DFT results

* C6H6BrClKNO3S [P21/c, No. 14]: HSE06 calculated band gap 4.19 eV
* K3Sc2NpS6 [C2/m]: r²SCAN shifted to the HSE06 gap calculated onset above band gap 0.05 eV, onset of direct absorption at 10 per μm 2.27 eV, direct absorption at 589 nm 4.8 per μm, efficiency of an ideal solar cell 0.5 μm thick by direct absorption 23.9 %
* yttrium oxytungstate [P212121, No. 19]: HSE06 calculated least direct gap 4.86 eV, calculated band gap with spin-orbit coupling 4.78 eV, calculated least direct gap with spin-orbit coupling 4.81 eV
* Ni9Si4B2 [I-42m]: r2SCAN unscreened plasma energy of free electrons 3.02 eV, least unscreened plasma energy over polarisations 2.07 eV, lowest plasmon 21.40 eV, sunlight absorbed by an opaque piece 46 %, daylight through a 10 nm film 25 %, width of hyperbolic range 0.00 eV